Calculated properties

Task: estimate the r²SCAN+rVV10 result for Rb2AuInI6 (C2/m).
Answer: theoretical band gap 1.04 eV

Task: estimate the HSE06 result for SrMg4S5 (R-3m).
Answer: theoretical band gap 3.38 eV

Task: estimate the PBE0 result for SrThF6 (P-6).
Answer: theoretical band gap 10.02 eV

Q: What does HSEsol give for orthorhombic HfICl (Pnma)?
A: The theoretical band gap is 1.28 eV.

Q: What does an optimally tuned hybrid with spin-orbit coupling give for tetragonal ordered LiBr0.75Cl0.25 (I-42m)?
A: The theoretical band gap is 8.40 eV.

Q: What does r²SCAN0 give for hexagonal B2O3 (P61)?
A: The theoretical band gap is 11.00 eV.
As measured, B2O3 (phase not stated) has a band gap of 9.0 eV.

Task: estimate the r2SCAN result for GdPd2Bi (I4/mmm).
Answer: theoretical band gap 0.00 eV

Q: What does r²SCANh give for monoclinic CsAuO2 (C2/c)?
A: The theoretical band gap is 3.03 eV.

Q: What does HSE06 give for tetragonal BaGe2As2 (P42mc)?
A: The theoretical band gap is 0.71 eV.

Task: estimate the HSE06 result for orthorhombic MnSnF8 (Cmmm).
Answer: theoretical band gap 3.23 eV

Task: estimate the r2SCAN result for orthorhombic RbAgGe2S5 (P2221).
Answer: theoretical band gap 2.07 eV

Q: What does DD-r²SCANH with spin-orbit coupling give for triclinic AgBr2 (P-1)?
A: The theoretical band gap is 2.04 eV.